Calculated properties

Crystal; System; Method; Remark; E_seg vs. substitutional solute in bulk RuAl (E_seg < 0: segregation favored) [eV]
Cl substituting for Ru at the Σ5 (310)[001] symmetric tilt grain boundary in CsCl-type RuAl; substituting for Ru 0.6 Å from the boundary plane, one solute atom per 0.84 nm²; r²SCAN; "not checked against measurements; the solute relaxes over 1 Å off that site"; -0.72